Calculated properties

With LAK on r2SCAN geometries, we obtain for an O atom (bonded to 3 In; 3.27 Å from the defect) at an O vacancy (charge 0; the missing O was bonded to 3 In and 1 Ga; nearest metals Ga at 1.6 Å, In at 2.1 Å, In at 2.6 Å, In at 2.6 Å and Ga at 3.6 Å) in amorphous In-Ga oxide (In:Ga = 1:1) (remark: such values missed their lab check; a learned potential made the glass) a ¹⁷O quadrupolar coupling constant C_Q of 3.96 MHz.
Calculations on an O atom (bonded to 2 In, 1 Ga and 1 Zn; 3.00 Å from the defect) at interstitial H (charge -1; as a hydroxyl; nearest metals Zn at 2.3 Å, Zn at 2.4 Å, In at 2.6 Å, Ga at 2.6 Å and Ga at 2.7 Å) in a-In–Ga–Zn–O with cation ratio In:Ga:Zn = 2:3:1 with r2SCAN (remark: such values missed their lab check; a learned potential made the glass; metals trap two of the electrons, and in HSE06 such forms are almost never as stable as charge +1; includes a lasting rearrangement of the glass) yield a ¹⁷O quadrupolar coupling constant C_Q of -2.17 MHz and an asymmetry parameter of the nuclear quadrupole interaction of 0.51.
With HSE06 on r2SCAN geometries, we obtain for an O atom (bonded to 1 In, 1 Ga and 1 Zn; 2.71 Å from the defect) at an O vacancy holding one H (charge -1; as H on metal; the missing O was bonded to 2 In, 1 Ga and 1 Zn; nearest metals In at 1.7 Å, Ga at 1.8 Å, Zn at 2.3 Å, In at 2.5 Å and Zn at 3.8 Å) in a-In–Ga–Zn–O with cation ratio In:Ga:Zn = 4:1:1 (remark: such values missed their lab check; a learned potential made the glass; metals trap two of the electrons, and in HSE06 such forms are almost never as stable as charge +1) a ¹⁷O quadrupolar coupling constant C_Q of 3.59 MHz.
Calculations on an O atom (bonded to 1 Ga and 2 Zn; 3.33 Å from the defect) at an O vacancy with one H 2.1 Å away (charge -1; as H on metal; the missing O was bonded to 1 In, 1 Ga and 1 Zn; the metals nearest to the vacant site are Zn at 1.5 Å, Ga at 1.6 Å, In at 2.4 Å, Ga at 3.1 Å and Zn at 3.3 Å) in a-In–Ga–Zn–O with cation ratio In:Ga:Zn = 1:3:2 with HSE06 on r2SCAN geometries (remark: such values missed their lab check; a learned potential made the glass; the structure isn't a minimum in HSE06; metals trap two of the electrons, and in HSE06 such forms are almost never as stable as charge +1) yield a ¹⁷O quadrupolar coupling constant C_Q of 5.67 MHz.
With LAK on r2SCAN geometries, we obtain for an O atom (bonded to 2 Ga and 1 Zn; 2.05 Å from the defect) at interstitial H (charge +1; as a hydroxyl; nearest metals Zn at 2.6 Å, In at 2.6 Å, In at 2.7 Å, Zn at 2.9 Å and Ga at 3.2 Å) in amorphous InGaZnO4 generated with a cooling rate of 270 K/ps (remark: such values missed their lab check; a learned potential made the glass; includes a lasting rearrangement of the glass; the sign means little, as η is near 1) a ¹⁷O quadrupolar coupling constant C_Q of 3.94 MHz.
Calculations on an O atom (bonded to 3 Ga; 3.48 Å from the defect) at an O vacancy holding one H (charge +1; as H on metal; the missing O was bonded to 3 Ga; nearest metals Ga at 1.9 Å, Ga at 2.2 Å, Ga at 2.2 Å, Ga at 3.2 Å and Ga at 3.4 Å) in amorphous Ga2O3 with LAK on r2SCAN geometries (remark: such values missed their lab check; a learned potential made the glass) yield a ¹⁷O quadrupolar coupling constant C_Q of 5.79 MHz.
With HSE06 on r2SCAN geometries, we obtain for an O atom (bonded to 1 In and 3 Zn at 1.93 to 2.47 Å) in non-crystalline In-Zn oxide of metal composition In:Zn = 1:2 (no defects, quench #4) (remark: such values missed their lab check; a learned potential made the glass) a ¹⁷O quadrupolar coupling constant C_Q of -1.76 MHz.
Calculations on an O atom (bonded to 2 In and 1 Ga; 3.79 Å from the defect) at interstitial H (charge -1; as H on metal; nearest metals Ga at 1.5 Å, Ga at 2.2 Å, Ga at 2.6 Å, Ga at 3.2 Å and Ga at 3.3 Å) in amorphous In-Ga oxide (In:Ga = 1:5) with r2SCAN (remark: such values missed their lab check; a learned potential made the glass; usually not the lowest form at this charge; the sign means little, as η is near 1) yield a ¹⁷O quadrupolar coupling constant C_Q of -3.86 MHz and an asymmetry parameter of the nuclear quadrupole interaction of 0.95.
Calculations on an O atom (bonded to 2 In and 1 Ga; to 1 In and 1 Ga without the defect; 3.63 Å from the defect) at an O vacancy (charge 0; the missing O was bonded to 4 In; nearest metals In at 1.8 Å, In at 1.9 Å, In at 2.3 Å, In at 2.8 Å and Zn at 3.8 Å) in amorphous In-Ga-Zn oxide (In:Ga:Zn = 3:1:1) with LAK on r2SCAN geometries (remark: such values missed their lab check; a learned potential made the glass; the structure isn't a minimum in HSE06; includes a lasting rearrangement of the glass) yield a ¹⁷O quadrupolar coupling constant C_Q of 4.70 MHz.
Calculations on an O atom (bonded to 2 In and 2 Ga; 3.75 Å from the defect) at an O vacancy holding two H (charge +2; as one H on metal and a hydroxyl; the missing O was bonded to 1 In and 2 Ga; nearest metals Ga at 1.8 Å, Ga at 2.0 Å, In at 2.6 Å, In at 3.3 Å and In at 3.3 Å) in amorphous In-Ga oxide (In:Ga = 2:1) with LAK on r2SCAN geometries (remark: such values missed their lab check; a learned potential made the glass; includes a lasting rearrangement of the glass) yield a ¹⁷O quadrupolar coupling constant C_Q of -2.78 MHz.
With LAK on r2SCAN geometries, we obtain for an O atom (bonded to 3 In; to 3 In and 1 Zn without the defect; 3.60 Å from the defect) at two interstitial H from a split H2 (charge 0; as one H on metal and a hydroxyl; the metals nearest to either H are Zn at 1.6 Å, Zn at 2.4 Å, In at 2.5 Å, Zn at 2.6 Å and In at 2.7 Å) in amorphous In-Zn oxide (In:Zn = 2:1) (remark: such values missed their lab check; a learned potential made the glass; the sign means little, as η is near 1) a ¹⁷O quadrupolar coupling constant C_Q of 3.38 MHz.
Calculations on an O atom (bonded to 1 Ga and 3 Zn; 3.88 Å from the defect) at interstitial H (charge -1; as a hydroxyl; nearest metals Zn at 2.3 Å, Zn at 2.3 Å, Zn at 2.4 Å, Zn at 2.4 Å and Zn at 2.5 Å) in non-crystalline Ga-Zn oxide of metal composition Ga:Zn = 1:5 with HSE06 on r2SCAN geometries (remark: such values missed their lab check; a learned potential made the glass; it may ionize in a larger cell; metals trap two of the electrons, and in HSE06 such forms are almost never as stable as charge +1; includes a lasting rearrangement of the glass) yield a ¹⁷O quadrupolar coupling constant C_Q of -2.69 MHz.
Calculations on an O atom (bonded to 3 Ga at 1.86 to 1.96 Å) (the highest in coupling of 3 such) in non-crystalline Ga-Zn oxide of metal composition Ga:Zn = 5:1 (no defects, quench #8) with r2SCAN (remark: such values missed their lab check; a learned potential made the glass) yield a ¹⁷O quadrupolar coupling constant C_Q of 6.68 MHz and an asymmetry parameter of the nuclear quadrupole interaction of 0.21.
Calculations on an O atom (bonded to 3 Ga; 2.50 Å from the defect) at interstitial H (charge -1; as H on metal; nearest metals Zn at 1.6 Å, Ga at 1.8 Å, Ga at 2.4 Å, Ga at 2.8 Å and Ga at 2.9 Å) in a-In–Ga–Zn–O with cation ratio In:Ga:Zn = 1:4:1 with r2SCAN (remark: such values missed their lab check; a learned potential made the glass; usually not the lowest form at this charge; includes a lasting rearrangement of the glass) yield a ¹⁷O quadrupolar coupling constant C_Q of 4.94 MHz and an asymmetry parameter of the nuclear quadrupole interaction of 0.54.
With HSE06 on r2SCAN geometries, we obtain for an O atom (bonded to 2 In and 1 Zn at 1.96 to 2.15 Å) in a-In–Ga–Zn–O with cation ratio In:Ga:Zn = 2:1:3 (no defects, quench #7) (remark: such values missed their lab check; a learned potential made the glass) a ¹⁷O quadrupolar coupling constant C_Q of 3.86 MHz.
Calculations on an O atom (bonded to 1 In and 2 Ga; 3.88 Å from the defect) at an O vacancy holding two H (charge 0; as two H on metals; the missing O was bonded to 1 In, 1 Ga and 1 Zn; nearest metals Zn at 1.8 Å, Ga at 2.1 Å, In at 2.6 Å, Ga at 3.1 Å and Ga at 3.2 Å) in a-In–Ga–Zn–O with cation ratio In:Ga:Zn = 1:2:1 with LAK on r2SCAN geometries (remark: such values missed their lab check; a learned potential made the glass) yield a ¹⁷O quadrupolar coupling constant C_Q of 5.14 MHz.
With r2SCAN, we obtain for an O atom (neighbours Ga at 1.86 Å (which has 4 O), Zn at 1.91 Å (4 O), Zn at 1.91 Å (4 O); 2.39 Å from the defect) at an O vacancy holding one H (charge +1; as H on metal; the missing O was bonded to 2 Ga and 2 Zn; nearest metals Zn at 1.9 Å, Ga at 1.9 Å, Zn at 2.4 Å, Ga at 2.4 Å and Zn at 3.4 Å) in non-crystalline Ga-Zn oxide of metal composition Ga:Zn = 2:1 (remark: such values missed their lab check; a learned potential made the glass) a ¹⁷O quadrupolar coupling constant C_Q of 5.76 MHz and an asymmetry parameter of the nuclear quadrupole interaction of 0.23.
With LAK on r2SCAN geometries, we obtain for an O atom (bonded to 3 In and 1 Zn; 2.79 Å from the defect) at an O vacancy holding one H (charge +1; as H on metal; the missing O was bonded to 3 In; nearest metals In at 1.9 Å, In at 2.3 Å, In at 2.6 Å, Zn at 3.3 Å and Zn at 3.3 Å) in non-crystalline In-Zn oxide of metal composition In:Zn = 1:1 (remark: such values missed their lab check; a learned potential made the glass; includes a lasting rearrangement of the glass) a ¹⁷O quadrupolar coupling constant C_Q of -1.71 MHz.
Calculations on an O atom (bonded to 1 Ga and 3 Zn; 3.97 Å from the defect) at interstitial H (charge +1; as a hydroxyl; nearest metals Zn at 2.3 Å, Zn at 2.5 Å, Ga at 2.6 Å, Zn at 2.8 Å and Ga at 2.9 Å) in non-crystalline Ga-Zn oxide of metal composition Ga:Zn = 1:2 with r2SCAN (remark: such values missed their lab check; a learned potential made the glass; includes a lasting rearrangement of the glass) yield a ¹⁷O quadrupolar coupling constant C_Q of -3.05 MHz and an asymmetry parameter of the nuclear quadrupole interaction of 0.43.
With r2SCAN, we obtain for an O atom (bonded to 3 Ga; 2.55 Å from the defect) at an O vacancy with one H 2.0 Å away (charge -1; as H on metal; the missing O was bonded to 3 In; the metals nearest to the vacant site are In at 1.7 Å, In at 1.7 Å, In at 2.2 Å, Ga at 3.6 Å and Ga at 3.6 Å) in a-In–Ga–Zn–O with cation ratio In:Ga:Zn = 3:1:2 (remark: such values missed their lab check; a learned potential made the glass; metals trap two of the electrons, and in HSE06 such forms are almost never as stable as charge +1) a ¹⁷O quadrupolar coupling constant C_Q of 5.97 MHz and an asymmetry parameter of the nuclear quadrupole interaction of 0.52.
With HSE06 on r2SCAN geometries, we obtain for an O atom (bonded to 1 In, 1 Ga and 2 Zn at 1.85 to 2.17 Å) (the lower in coupling of 2 such) in amorphous In-Ga-Zn oxide (In:Ga:Zn = 5:1:3) (defect-free, quenched sample 5) (remark: such values missed their lab check; a learned potential made the glass) a ¹⁷O quadrupolar coupling constant C_Q of -2.83 MHz.
With r2SCAN, we obtain for an O atom (bonded to 4 In at 2.07 to 2.21 Å) in amorphous In2O3 (no defects, quench #6) (remark: such values missed their lab check; a learned potential made the glass) a ¹⁷O quadrupolar coupling constant C_Q of 1.07 MHz and an asymmetry parameter of the nuclear quadrupole interaction of 0.45.
Calculations on an O atom (bonded to 2 In and 2 Zn; 3.32 Å from the defect) at interstitial H (charge +1; as a hydroxyl; nearest metals Zn at 2.3 Å, Zn at 2.5 Å, In at 2.8 Å, In at 2.8 Å and In at 3.0 Å) in amorphous In-Zn oxide (In:Zn = 1:3) with HSE06 on r2SCAN geometries (remark: such values missed their lab check; a learned potential made the glass; includes a lasting rearrangement of the glass) yield a ¹⁷O quadrupolar coupling constant C_Q of 1.63 MHz.
With HSE06 on r2SCAN geometries, we obtain for an O atom (bonded to 2 Ga and 1 Zn at 1.84 to 1.91 Å) in amorphous In-Ga-Zn oxide (In:Ga:Zn = 1:3:6) (defect-free, quenched sample 8) (remark: such values missed their lab check; a learned potential made the glass) a ¹⁷O quadrupolar coupling constant C_Q of 5.92 MHz.